At the LDA level, intermetallic ScTiNi₄Al₂ [P4/mmm] shows a density of states within about 0.2 eV of the Fermi level of 0.645 states/eV per atom. At the MACE-MPA-0 (machine-learned potential) level, Zr₂NS [P6₃/mmc] shows a volume of 15.2 Å³ per atom. According to PBEsol, the calcium magnesium sulfide CaMgS₂ [Cmcm] has a mean electron effective mass of 0.56 electron masses. According to MS2, HfTeSe [C2/m] (remark: doubtful: it includes the strain energy of another functional's geometry) has a formation energy of -1.09 eV per atom. At the WC level, intermetallic Pt₃In₄ [Cmmm] (remark: doubtful: it includes the strain energy of another functional's geometry) shows a formation energy of -0.43 eV per atom. According to r2SCAN, the cobalt palladium nickel nitride CoPdNi₂N [P4/mmm] (remark: without LO-TO splitting) has a highest zone-center phonon frequency of 627 cm⁻¹. At the PBEsol level, GeTe₂ [P3̄m1] shows a density of states within about 0.2 eV of the Fermi level of 0.561 states/eV per atom and a mean Fermi velocity of 10.91 10⁵ m/s. According to HSE06, intermetallic Ru₄CoAl₅ [P4/mmm] has a calculated band gap of 0.00 eV. According to vdW-DF2, Al5P2As3 [I-4m2] (remark: without LO-TO splitting) has a highest zone-center phonon frequency of 419 cm⁻¹. According to LDA, ZnCu₂GeTeSe₃ [Cm] (remark: doubtful: it includes the strain energy of another functional's geometry) has a formation energy of -0.27 eV per atom. At the mBEEF level, SrPbCd₂O₂S₂ [P3m1] shows a mean electron effective mass of 0.34 electron masses. According to PBEsol, L12 FePd₃ (+3% (110) biaxial strain) (remark: without LO-TO splitting) has a highest zone-center phonon frequency of 234 cm⁻¹. At the PET-OMAD-S+D3(BJ) (machine-learned potential) level, Mg2Al2Se3Te2 [P-3m1] shows an elastic constant C44 of 15.85 GPa and a Poisson's ratio (Hill average) of 0.277. At the PBEsol level, CdMg3Te4 [Pmm2] shows a hole mass (harmonic mean over directions) of 0.347 m_e, a shear modulus (Hill average) of 12.12 GPa, a Young's modulus (Hill average) of 32.81 GPa, a Poisson's ratio (Hill average) of 0.353 and a longitudinal speed of sound in a polycrystal of 3.525 km/s. According to HSE06, RbBrF [I4/mmm] has a calculated band gap of 3.66 eV. According to rev-vdW-DF2, ordered Ta₀.₅Nb₀.₅SiAs [P4mm] has a density of states within about 0.2 eV of the Fermi level of 0.244 states/eV per atom.